optB88-vdW//rev-vdW-DF2 run on splitting of CHNC* into co-products CH* and CN* on the (111) face of platinum (remark: the same calculation in rev-vdW-DF2 missed its lab check) finished: forward barrier Ea,fwd, referenced to the adsorbed reactant = 1.02 eV
RPBE//rev-vdW-DF2 run on reaction MoO2(acac)2* → MoO2(CH3C(O)CC(CH3)O)(acac)* + H* on Mo(110) precovered with 9.1 CO per nm², 1.75 nm² cell, acac: acetylacetonate (remark: the reactant is unbound in this method, so this means little) finished: forward barrier Ea,fwd, referenced to the adsorbed reactant = 1.50 eV
RPBE//rev-vdW-DF2 run on Si₂Cl₆* dissociation to SiCl₂SiCl₃* + Cl* on the (111) face of Si-terminated CoSi₂ carrying 3.4 acetylacetonate per nm², 1.49 nm² cell, acac: acetylacetonate (remark: the surface itself rearranges; the layer rearranges into a lower form than its reference; the layer has a lower arrangement that the search missed; counts from the reactant's rearranged layer; the top may be too high, as its layer is in a higher form than the reactant's; the barrier may be too low, as DFT didn't follow the whole path; the reactant is unbound in this method, so this means little) finished: forward barrier Ea,fwd, referenced to the adsorbed reactant = 1.87 eV
r2SCAN+rVV10//rev-vdW-DF2 run on surface reaction CH₃CH₂OH_ads → CH₃CH₂O_ads + H_ads on Ru(0001) with 4.9 × 10¹⁴ cm⁻² of preadsorbed C₂H₅, 1.02 nm² cell (remark: the same calculation in rev-vdW-DF2 missed its lab check on clean surfaces' barriers; the layer has a lower arrangement that the search missed; the layer rearranges into a lower form than its reference; the search may have missed a lower arrangement of the layer) finished: forward barrier Ea,fwd, referenced to the adsorbed reactant = 0.50 eV, Ea of the reverse step, with the products adsorbed apart as the reference = 1.04 eV, coverage-induced shift of the transition-state energy from its clean-surface value, both relative to the gas phase = -0.06 eV